First-principles data

Compound; Symmetry; System; Functional; Result
ordered Ga₀.₇₅Al₀.₂₅P₀.₅Sb₀.₅; Amm2; -; GGA-PBE; "VRH shear modulus G 36.79 GPa; VRH-averaged elastic modulus E 91.36 GPa; isotropic Poisson ratio (VRH) 0.241; empirically predicted hardness HV 5.556 GPa; longitudinal wave velocity of the polycrystalline aggregate 4.915 km s⁻¹; transverse elastic wave velocity in the polycrystal 2.869 km s⁻¹"
magnesium yttrium sulfide (MgY₂S₄); P6̄m2; -; GGA-PBE; "lowest ω_opt(Γ) (< 0 if imaginary) 38.58 cm⁻¹; average high-frequency dielectric constant 4.864; direction-averaged n(0) 2.205"
Ga4As3P; Cm; -3% biaxial strain in the (001) plane; r²SCAN+D3(BJ); "reciprocal of the direction-averaged inverse hole effective mass 0.215 m0; strain energy Es 20.05 meV atom⁻¹; mean in-plane normal stress in the tension-positive convention -5.082 GPa"
GePbCSn; P3m1; -; GGA-PBEsol; formation enthalpy 0.7 eV/atom